Simulation summary

* Cs2PbPdCl6 (Fm-3m), Pt substituting for Pd, 1 in 4: r2SCAN electronic density of states near the Fermi level (within about 0.4 eV) 0.366 states/eV per atom